First-principles data

Within RPBE//rev-vdW-DF2, *CH3C(CH)OH → *CH3C(C)OH + *H over Ru(0001) is found to have an activation energy from the adsorbed reactant of 0.06 eV.
the attack by the O atom of aqueous NH2OH on HfO2 (modeled by the Hf(OH)3-OHf(OH)3 cluster) with rupture of the Hf–O bond (plus 3 explicit H2O, etchant conc. 1 M, route beginning with attachment of the incoming group to the metal) was studied in B3LYP-D4/C-PCM (remark: this method missed its lab check; the metal has fewer neighbors than in many solids, so may react far more easily than its film; the metal may hold too few waters; ωB97M-V's barriers on metals are below measured ones; forms with a further bridge, which can be much lower, were left out), where its Gibbs energy change at 25 °C on going from the structure at the foot of the ωB97M-V barrier to the one at its top equals 49.4 kJ mol⁻¹.
the aqueous cleavage of the Si-Si bond of Si(OH)2F-SiH3 (a cluster model of silicon) by HF (3 further explicit waters, etchant at 1 mol/L, associative path) was studied in ωB97M-V/SMD//B3LYP-D4 (remark: this method missed its lab check), where its ΔG‡(25 °C, largest rise from reactants or any earlier minimum) equals 81.6 kJ mol⁻¹, its log10 of the per-bond transition state theory rate in s⁻¹ at 25 °C in 1 M etchant equals -1.5 and its Eyring log(k2/M⁻¹ s⁻¹) per bond at 25 °C and infinite dilution equals -1.5.
Within r2SCAN with HSE06 band edges, a B-on-Ta substitution in B-ditantalum pentoxide (C2/c) (remark: a charge may not be stable; the carriers may be the host's own; the host's gap is unsure; the carriers probably lie mostly on the host's atoms) is found to have a transition level ε(4+/3+) measured from the VBM of 0.20 eV and a transition level ε(4+/3+) measured down from the CBM of 4.54 eV.
Within r2SCAN with HSE06 band edges, a Si-on-La substitution in hexagonal lanthanum sesquioxide (P-3m1) (remark: a charge may not be stable; a further charge may be stable; this method missed its lab check) is found to have a maximum stable charge state of 1 e and a minimum stable charge q_min of -1 e.
interstitial S inside the layer in free-standing monolayer 2H-MoS2 was studied in r2SCAN+rVV10 (remark: the same atoms are lower as another defect; not checked against measurements), where its binding energy of the free neutral atom to the sheet (positive if bound) equals -3.27 eV.
The etch step (*Si)Si(OH)3 + HF(g) → *SiH + SiF(OH)3(g) (HF breaking the last Si-Si back bond; once the site has reacted with 2 H2O) on Si(111), with one H on each top Si atom (1.15 nm² cell) was studied in HSE06-D3(BJ)//r2SCAN+rVV10 (remark: not checked against measurements), where its E_ads before reaction (negative = bound) equals -0.51 eV, its E_rxn, isolated reactants to isolated products equals -1.62 eV, its reaction energy from the separated reactants to the adsorbed products, before desorption equals -2.07 eV and its product desorption energy equals 0.45 eV.
The reaction Si2H5* → SiH* + SiH4(g) (elimination from an adsorbed fragment; the group's SiH3 leaves with one of its own H atoms) at two bonded surface atoms (Ge-Si2H5 and Ge-H) on otherwise H-saturated Si(110) (1.25 nm² surface cell) was studied in ωB97M-V//r2SCAN+rVV10 with a CCSD(T) cluster correction (remark: not checked against measurements; no saddle was found), where its barrier height equals 2.20 eV.
The reaction HCl(g) → HCl(surface, split or whole) on restructured amorphous Si3N4 surface bearing NH2 and NH following uptake of 0.9 HCl per nm² (1.16 nm² surface cell) was studied in RPBE//r2SCAN+rVV10 (remark: not checked against measurements; a rebuilt layer, which a real surface needn't reach; its edge-sharing tetrahedra may be unusually reactive; one patch of a glass that a learned potential made), where its integral reaction energy at this coverage, averaged from zero coverage equals -1.67 eV.
Within LC-ωPBE-D3(BJ)/SMD//B3LYP-D4 with no outer waters, the aqueous conversion of [Mn(NH3)2(H2O)4]²⁺ (octahedral, sextet) to [Mn(NH3)2(H2O)3]²⁺ (trigonal bipyramidal, sextet) (balanced by liquid water) (remark: not checked against measurements) is found to have a standard ΔG at 25 °C of 9.4 kJ mol⁻¹.
Within rev-vdW-DF2, adsorbed CH3C(C)OH on the Ru/Si-terminated (110) surface of CsCl-type RuSi is found to have a minimum adsorbate–surface C–Si distance of 1.83 angstrom, a minimum adsorbate–surface C–Ru distance of 2.09 angstrom, a length of the longest C-C bond within the adsorbed species of 1.49 angstrom, a C–H bond length in the adsorbate of 1.10 angstrom, a C–O bond length in the adsorbate of 1.34 angstrom and an O–H bond length in the adsorbate of 0.99 angstrom.
The reaction ScBr* + F* + HBr(g) → ScBr2* + HF(g) at a top Sc atom (originally bonded to 5 F) on ScF3(100) surface at its five-coordinated site (1.62 nm² surface cell) was studied in ωB97M-V//r2SCAN+rVV10 (remark: not checked against measurements; a state may be metastable), where its ligand uptake energy (negative = exothermic) equals 0.02 eV.
the aqueous conversion of [Zn(C2H3N3)2(H2O)4]²⁺ (octahedral, singlet, ligand bound by 2 ring N, protonated at ring N ×2) to [Zn(C2H3N3)2(H2O)3]²⁺ (trigonal bipyramidal, singlet, ligand bound by 2 ring N, protonated at ring N ×2) (balanced by liquid water; ligand, in any protonation state: 1,2,4-triazole) was studied in ωB97M-V/SMD//B3LYP-D4 with 12 explicit outer waters and a learned potential's vibrations (remark: not checked against measurements; unsure by about 10 kJ/mol), where its standard ΔG at 25 °C equals 13.0 kJ mol⁻¹.
Within RPBE//rev-vdW-DF2, HfNCl adsorbed on the Hf/N termination of HfN(100) (remark: the same calculation in rev-vdW-DF2 missed its lab check) is found to have a formation energy ΔEf with respect to solid hafnium and gaseous HCl, NH3 and H2 of -1.75 eV.
Within transition-state theory on r2SCAN+rVV10, the reaction O-H* + RuO4 → O-RuO3(OH)* at a full inhibitor layer of butyltrihydroxysilane (bound by Si(nBu)(OH)3 + H* → SiC4H11O2* + H2O; 2.8 per nm²) on amorphous SiO2 with 4.1 OH per nm² (1.45 nm² cell, gas at 10 Pa) (remark: not checked against measurements; one patch of a glass that a learned potential made; the product can fall back, so it assumes a further step that takes 1 s; the slab has a lower form; with estimated vibrations) is found to have a base-10 logarithm of the per-site net rate in s⁻¹ at 150 °C, assuming no competing reactions of -22.2, a base-10 logarithm of the per-site net rate in s⁻¹ at 250 °C, assuming no competing reactions of -20.3 and a base-10 logarithm of the per-site net rate in s⁻¹ at 350 °C, assuming no competing reactions of -19.0.
Within HSE06 on r2SCAN geometries, an Li atom inserted into amorphous SnO2 (Fermi level at the middle of the band gap) (remark: not checked against measurements; a learned potential made the glass) is found to have a most stable charge state of 1 e.
A surface Cu atom (bonded to 9 Cu, and to F of the adsorbate; level with the adsorbate-free surface's top heavy atom; one of 3 alike) beside intact adsorbed MoF6 on bare Cu(111) surface (adsorbed at an areal density of 1.14/nm²) was studied in RPBE ΔSCF on r2SCAN+rVV10 geometries (remark: its lab check passed, but had no case like this), where its binding energy of the Cu 2p3/2 photoemission line (zero at the Fermi level, calibrated using one measured line) equals 932.20 eV and its Cu 2p3/2 core-level shift with respect to the substrate line equals -0.61 eV.
the gas-phase dissociative ionization e⁻ + MoOCl(NEt2) → MoO(NEt2)⁺ (rearranged) + Cl + 2 e⁻ was studied in B2GP-PLYP-D3(BJ)//ωB97X-D3(BJ) (remark: not checked against measurements; a ground state's spin is unsure), where its minimum energy thermochemically required for the reaction at 0 K equals 11.10 eV.
An O atom (bonded to 2 In, 1 Ga and 1 Zn; 3.99 Å from the defect) at an O vacancy holding one H (charge +1; as H on metal; the missing O was bonded to 2 Ga and 2 Zn; nearest metals Ga at 1.8 Å, Ga at 1.9 Å, Zn at 2.6 Å, Zn at 3.3 Å and Zn at 3.6 Å) in low-density a-InGaZnO4 (ρ = 5.24 g/cm³) was studied in LAK on r2SCAN geometries (remark: such values missed their lab check; a learned potential made the glass), where its ¹⁷O quadrupolar coupling constant C_Q equals 2.87 MHz.
Within r2SCAN+rVV10//rev-vdW-DF2, COOH* dissociation to CO2* + H* on the TiN(100) surface exposing both N and Ti (remark: not checked against measurements) is found to have an energy change of the surface reaction, each species adsorbed on its own of -0.16 eV.
the gas-phase dissociative ionization e⁻ + WSCl3 → WCl3⁺ + S + 2 e⁻ was studied in PBE0-D3(BJ)//ωB97X-D3(BJ) (remark: not checked against measurements; a ground state's spin is unsure), where its minimum energy thermochemically required for the reaction at 0 K equals 13.13 eV.
Within r2SCAN+rVV10, polar orthorhombic Pca2₁ Hf0.5Zr0.5O2 with a proton bound to O at the 180° domain wall on (100) (unchanged tetragonal pattern, no offset of the polar layers, alternating (001) cation layers, defect of charge +1 at (0.25, 0.75, 0.25) in the nonpolar parent's unit cell, 3-coordinated O site, one defect per 51 Å² of domain wall) (remark: not checked against measurements; the fixed cell favours places midway through a step; uncorrected for its images' field, which can attract the wall) is found to have a defect binding energy at the domain wall, where positive values favour binding of 0.065 eV.
Within r2SCAN+rVV10//rev-vdW-DF2, the reaction Mo(HBr)N* → MoN* + HBr* on Mo/N-terminated β-Mo2N(001) (remark: the same calculation in rev-vdW-DF2 missed its lab check; the top lies below the separated reactants or products) is found to have an activation energy from the adsorbed reactant of 0.27 eV.
Within ωB97M-V/SMD//B3LYP-D4, Ge–O bond cleavage in GeCl2(OH)-OGeH3 (a cluster model of GeO2) by F⁻ in aqueous solution (associative pathway, 3 additional explicit waters, etchant concentration 1 mol/L) (remark: this method missed its lab check) is found to have a gas-phase electronic energy term in the Gibbs free energy barrier ΔG‡ at 25 °C of 116.2 kJ mol⁻¹, a continuum solvation contribution to ΔG‡ at 25 °C of -71.8 kJ mol⁻¹, a ΔZPVE term in ΔG‡ (25 °C) of -10.6 kJ mol⁻¹, a thermal contribution to the activation enthalpy (excluding zero-point energy) at 25 °C of -5.6 kJ mol⁻¹ and a -TΔS term in the Gibbs free energy barrier at 25 °C of 11.7 kJ mol⁻¹.